Computed values

Formula; Symmetry; System; Method; Remark; Result
CoNiAl2; P2/m; -0.75% biaxial strain in the (010) plane; PBE; -; "density of states within about 0.2 eV of the Fermi energy 0.703 states/eV per atom; average Fermi velocity 3.396 10⁵ m/s; electron spin polarization in an energy window around EF -35.19 %; largest on-site spin moment 0.663 μB; elastic strain energy 1.093 meV/atom; mean in-plane stress (negative in compression) -1.885 GPa"
TiMoAl6; P4/mmm; -; LDA; -; density of states within about 0.2 eV of the Fermi energy 0.360 states/eV per atom
tetragonal TaBiPb2O6; #123; at 6 GPa; PBE; -; density of states within about 0.2 eV of the Fermi energy 0.193 states/eV per atom
triclinic In4P3Cl3; #2; +1% biaxial strain in the (001) plane; PBE+D3(BJ); -; "density of states within about 0.2 eV of the Fermi energy 0.370 states/eV per atom; elastic strain energy 0.903 meV/atom; mean in-plane stress (negative in compression) 0.651 GPa"
cubic GaBSF4; #216; -; PBEsol; doubtful; density of states within about 0.2 eV of the Fermi energy 0.165 states/eV per atom
orthorhombic HfSi2C2Sn; #44; -; PBEsol; -; density of states within about 0.2 eV of the Fermi energy 0.197 states/eV per atom
hexagonal AlP2; #191; -; PBEsol; doubtful; density of states within about 0.2 eV of the Fermi energy 0.414 states/eV per atom
trigonal Sn2C3Si3; #156; -; PBEsol; -; density of states within about 0.2 eV of the Fermi energy 0.308 states/eV per atom
trigonal NiCo2Fe3; #164; +2.25% biaxial strain in the (0001) plane; r²SCAN; -; "density of states within about 0.2 eV of the Fermi energy 1.079 states/eV per atom; electron spin polarization in an energy window around EF -75.79 %; largest on-site spin moment 3.060 μB"
monoclinic NiPt2TiSi4; #6; +2% uniaxial strain along [010]; PBE; -; "density of states within about 0.2 eV of the Fermi energy 0.565 states/eV per atom; elastic strain energy 1.781 meV/atom; longitudinal stress in uniaxial tension (+) or compression (−) 1.914 GPa"
orthorhombic Sn2NiCu2Ag3; #38; -2.25% biaxial strain in the (010) plane; LDA; -; density of states within about 0.2 eV of the Fermi energy 0.399 states/eV per atom
cubic AlAgCu2; #225; on the lattice of Cu2NiAl; PBE; -; "density of states within about 0.2 eV of the Fermi energy 0.244 states/eV per atom; average Fermi velocity 12.86 10⁵ m/s"
trigonal VTiCN; #156; -; TPSS; -; "density of states within about 0.2 eV of the Fermi energy 0.773 states/eV per atom; average Fermi velocity 2.192 10⁵ m/s; electron spin polarization in an energy window around EF 14.49 %; largest on-site spin moment 0.354 μB"
cubic Rh2Gd; #227; -; PBEsol; -; "density of states within about 0.2 eV of the Fermi energy 0.563 states/eV per atom; electron spin polarization in an energy window around EF 1.55 %; largest on-site spin moment 6.809 μB"
SnWSe4; -; isolated sheet; PBEsol; -; density of states within about 0.2 eV of the Fermi energy 0.439 states/eV per atom
epsilon-Fe; -; +1.5% uniaxial strain along [11-20]; PBEsol; doubtful; "density of states within about 0.2 eV of the Fermi energy 1.253 states/eV per atom; average Fermi velocity 3.595 10⁵ m/s"
monoclinic WGeSi; #8; -; r²SCAN; -; density of states within about 0.2 eV of the Fermi energy 0.099 states/eV per atom
layered perovskite Sr2MoO4; I4/mmm; -; PBEsol; -; density of states within about 0.2 eV of the Fermi energy 0.355 states/eV per atom
1T-NbTe2; P-3m1; -; r²SCAN; -; "density of states within about 0.2 eV of the Fermi energy 0.605 states/eV per atom; average Fermi velocity 4.866 10⁵ m/s"
Ir2GaBi; P-6m2; -; PBE; -; "density of states within about 0.2 eV of the Fermi energy 0.448 states/eV per atom; average Fermi velocity 6.137 10⁵ m/s"
hexagonal Ni5Lu; #191; -; PBE; -; "density of states within about 0.2 eV of the Fermi energy 1.023 states/eV per atom; electron spin polarization in an energy window around EF -33.20 %; largest on-site spin moment 0.372 μB"
trigonal Nb2BiPS4; #164; -; revPBE; -; density of states within about 0.2 eV of the Fermi energy 0.310 states/eV per atom
Li2NiIn; F-43m; -1.2% biaxial strain in the (111) plane; PBE; -; "density of states within about 0.2 eV of the Fermi energy 0.450 states/eV per atom; average Fermi velocity 6.988 10⁵ m/s"
tetragonal Ni8CO; #123; spins alternating (110) planes; PBEsol; -; "density of states within about 0.2 eV of the Fermi energy 1.341 states/eV per atom; electron spin polarization in an energy window around EF -41.39 %; largest on-site spin moment 0.643 μB; total energy minus that of the run with ferromagnetic starting moments 0.00 meV per Ni atom"